DFT results

compound  symmetry  method  remark  result  experiment
hexagonal Mg1 Si3  P-6m2, #187  PBE  -  ρ 2.736 g/cm3; mean distance to the closest neighbouring atom 2.662 Å; a-axis lattice constant 3.016 Å; lattice parameter c 8.365 Å; mean distance between the silicon site and the 12 closest atoms 2.849 Å  -
cubic In1 Na1  Pm-3m, #221  PBE  -  ρ 4.234 g/cm3; mean distance to the closest neighbouring atom 3.274 Å; a-axis lattice constant 3.781 Å; minimum pair distance r_min around In sites 3.274 Å  In1 Na1 (B32, Fd-3m): density 4.7 g/cm³
HfTa5C6  P-3m1  r2SCAN  -  ρ 14.14 g/cm3; mean distance to the closest neighbouring atom 2.237 Å; a-axis lattice constant 3.174 Å; lattice parameter c 15.55 Å; mean distance between the hafnium site and the 6 closest atoms 2.290 Å  -
Mn6AlGe  P4/mmm  PBE  not the ground state  ρ 7.347 g/cm3; mean distance to the closest neighbouring atom 2.529 Å; a-axis lattice constant 5.386 Å; lattice parameter c 3.345 Å; mean distance between the aluminum site and the 12 closest atoms 2.594 Å  -
tetragonal Ba3 Hf2 O9 Sn1  P4/mmm, #123  PBE  -  ρ 7.729 g/cm3; mean distance to the closest neighbouring atom 2.267 Å; a-axis lattice constant 4.203 Å; lattice parameter c 12.55 Å; mean distance between the hafnium site and the 5 closest atoms 2.099 Å  -
hexagonal Hf1 Te4 W1  P-6m2, #187  rev-vdW-DF2  -  ρ 8.771 g/cm3; mean distance to the closest neighbouring atom 2.814 Å; a-axis lattice constant 3.685 Å; lattice parameter c 14.05 Å; mean distance between the hafnium site and the 6 closest atoms 2.864 Å  -
trigonal In2 N1 P1  P-3m1, #164  rev-vdW-DF2  -  ρ 6.717 g/cm3; mean distance to the closest neighbouring atom 2.505 Å; a-axis lattice constant 3.433 Å; lattice parameter c 6.653 Å; mean distance between the indium site and the 3 closest atoms 2.414 Å  -
orthorhombic Ge2 Pt1 Te3  Immm, #71  r2SCAN  -  ρ 8.312 g/cm3; mean distance to the closest neighbouring atom 2.827 Å; a-axis lattice constant 4.085 Å; length of lattice vector b 5.800 Å; lattice parameter c 12.19 Å; mean distance between the platinum site and the 6 closest atoms 2.798 Å  -
rhombohedral In1 O3 Y1  R3c, #161  PBEsol  -  ρ 6.196 g/cm3; mean distance to the closest neighbouring atom 2.152 Å; a-axis lattice constant 5.632 Å; lattice parameter c 14.74 Å; mean distance between the indium site and the 6 closest atoms 2.200 Å  -
orthorhombic Mg1 Pb1 Sn1  Fmmm, #69  r2SCAN  -  ρ 7.332 g/cm3; mean distance to the closest neighbouring atom 3.092 Å; a-axis lattice constant 6.063 Å; length of lattice vector b 10.00 Å; lattice parameter c 10.46 Å; mean distance between the magnesium site and the 10 closest atoms 3.104 Å  -
orthorhombic Hf1 O9 Pb3 Ti2  Cmmm, #65  PBEsol  -  ρ 9.063 g/cm3; mean distance to the closest neighbouring atom 2.091 Å; a-axis lattice constant 5.631 Å; length of lattice vector b 16.89 Å; lattice parameter c 4.006 Å; mean distance between the hafnium site and the 6 closest atoms 2.046 Å  -
Ag3Hg  Pm-3m  PBEsol  -  ρ 12.35 g/cm3; mean distance to the closest neighbouring atom 2.921 Å; a-axis lattice constant 4.131 Å; mean distance between the silver site and the 12 closest atoms 2.921 Å  Ag3Hg (luanheite, hexagonal): density 12.5 g/cm³